Calculated properties

1. AlC$_2$InV$_4$ [P-6m2, hexagonal], (11-20)-oriented surface, 4.4 Å film: PBEsol density of states within about 0.2 eV of the Fermi level 0.471 states/eV per atom
2. Ca$_2$GePd$_2$ [C2/c, monoclinic], (100)-oriented surface, 9.4 Å film: rMS-RPBEl density of states within about 0.2 eV of the Fermi level 0.447 states/eV per atom
3. AuPdPtTi [I-4m2, tetragonal], (100)-oriented surface, 5.9 Å film: mBEEF density of states within about 0.2 eV of the Fermi level 0.793 states/eV per atom
4. In$_2$La$_3$Mg$_3$Pd [P-62m, hexagonal]: HSE06 density of states within about 0.2 eV of the Fermi level 0.689 states/eV per atom
5. C$_2$NbTa [P4/nmm, tetragonal]: r²SCAN+SOC density of states within about 0.2 eV of the Fermi level 0.320 states/eV per atom
6. AuInSn [F-43m], (110) surface, 9.3 Å film: r²SCAN+SOC density of states within about 0.2 eV of the Fermi level 0.300 states/eV per atom
7. PtRu$_2$Ti$_3$ [P4/mmm, tetragonal], (101)-oriented surface, 5.9 Å film: vdW-DF3-opt1 density of states within about 0.2 eV of the Fermi level 0.932 states/eV per atom
8. C$_3$MoNTi$_3$ [R3m, rhombohedral]: r2SCAN density of states within about 0.2 eV of the Fermi level 0.364 states/eV per atom
9. TaPd8 [I4/mmm], (100) surface, 12.4 Å film: r2SCAN density of states within about 0.2 eV of the Fermi level 0.791 states/eV per atom
10. Au$_3$In$_2$Pd$_4$ [C2/m, monoclinic], (100)-oriented surface, 8.3 Å film: HSE06 density of states within about 0.2 eV of the Fermi level 0.347 states/eV per atom
11. AgPd$_2$Sn [Fm-3m, cubic], (110)-oriented surface, 9.0 Å film: LDA density of states within about 0.2 eV of the Fermi level 0.457 states/eV per atom
12. Sr2Sc2Bi2S [I4/mmm]: PBEsol density of states within about 0.2 eV of the Fermi level 1.117 states/eV per atom, shear modulus (Hill average) 26.96 GPa, Young's modulus (Hill average) 68.32 GPa, elastic constant C11 118.4 GPa, elastic constant C12 24.37 GPa, elastic constant C13 16.69 GPa
13. AlNNbTi [P-6m2, hexagonal], (11-20)-oriented surface, 6.0 Å film: PBEsol density of states within about 0.2 eV of the Fermi level 0.641 states/eV per atom
14. Al$_5$HfRh$_2$ [I4/mmm, tetragonal]: PBEsol density of states within about 0.2 eV of the Fermi level 0.446 states/eV per atom, shear modulus (Hill average) 85.63 GPa, Young's modulus (Hill average) 212.2 GPa, elastic constant C11 234.3 GPa, elastic constant C12 79.62 GPa, elastic constant C13 95.10 GPa
15. TaV$_2$ [P6$_3$/mmc, hexagonal], (10-10)-oriented surface, 8.7 Å film: BEEF-vdW density of states within about 0.2 eV of the Fermi level 1.205 states/eV per atom
16. AlFe$_3$ [P6$_3$/mmc, hexagonal]: LDA density of states within about 0.2 eV of the Fermi level 0.597 states/eV per atom, spin polarisation near the Fermi level -54.51 %, largest spin moment on one atom 2.328 μB [measured: AlFe3 (bcc, CsCl superlattice): ordered moment 1.46 μB (for Fe, Fe I site)]
17. Mo$_4$Ta$_2$W$_3$ [P-3m1, trigonal], (11-20)-oriented surface, 6.7 Å film: PBEsol density of states within about 0.2 eV of the Fermi level 0.958 states/eV per atom
18. C$_3$HfNb$_2$ [P-3m1, trigonal], (10-10)-oriented surface, 11.0 Å film: HSE06 density of states within about 0.2 eV of the Fermi level 0.198 states/eV per atom
19. FeGe$_3$V$_4$ [I4/mcm, tetragonal], (101)-oriented surface, 8.5 Å film: r²SCAN+rVV10 (remark: doubtful) density of states within about 0.2 eV of the Fermi level 0.572 states/eV per atom, spin polarisation near the Fermi level -4.96 %, largest spin moment on one atom 2.917 μB
20. GdHg [Pm-3m], (110) surface, 15.7 Å film: PBEsol density of states within about 0.2 eV of the Fermi level 1.471 states/eV per atom, spin polarisation near the Fermi level -5.59 %, largest spin moment on one atom 7.210 μB
21. CuGeZr [Pnma, orthorhombic], (001)-oriented surface, 11.0 Å film: PBEsol density of states within about 0.2 eV of the Fermi level 0.697 states/eV per atom
22. N$_5$Nb$_3$Ti$_2$ [I4/mmm, tetragonal], (110)-oriented surface, 6.5 Å film: PBEsol density of states within about 0.2 eV of the Fermi level 0.610 states/eV per atom
23. Al$_2$GeSnSr$_3$ [Imm2, orthorhombic]: HSE06 density of states within about 0.2 eV of the Fermi level 0.234 states/eV per atom
24. CaIrSn, film, in (100) orientation,, about 11 Å thick (on the ordered crystal's own axes), with La for the outermost Ca: rMS-RPBEl density of states within about 0.2 eV of the Fermi level 0.524 states/eV per atom
25. CHf$_6$N$_2$ [P-31m, trigonal], (11-20)-oriented surface, 11.1 Å film: r²SCAN+SOC density of states within about 0.2 eV of the Fermi level 0.796 states/eV per atom
26. PtTa [Cmcm, orthorhombic]: r2SCAN density of states within about 0.2 eV of the Fermi level 0.782 states/eV per atom, mean Fermi velocity 3.361 10⁵ m/s
27. Mg6Pt2Ag [P-3m1], (10-11) surface, 10.8 Å film: HSE06 density of states within about 0.2 eV of the Fermi level 0.363 states/eV per atom
28. Sc3Pd2In3 [P-62m], (10-10) surface, 12.8 Å film: HSE06 density of states within about 0.2 eV of the Fermi level 0.595 states/eV per atom
29. MgPdSi$_2$Sr [I-4m2, tetragonal], (100)-oriented surface, 8.5 Å film: r²SCAN+rVV10 (remark: doubtful) density of states within about 0.2 eV of the Fermi level 0.432 states/eV per atom
30. PtTa$_5$ [C2/m, monoclinic]: SG4 density of states within about 0.2 eV of the Fermi level 0.664 states/eV per atom
31. GeIn$_2$La$_3$ [P-3m1, trigonal], (10-10)-oriented surface, 14.0 Å film: PBEsol density of states within about 0.2 eV of the Fermi level 0.851 states/eV per atom
32. Mg$_2$Pd$_3$Sn$_3$ [P6$_3$/mcm, hexagonal], (10-11)-oriented surface, 10.9 Å film: BLYP density of states within about 0.2 eV of the Fermi level 0.388 states/eV per atom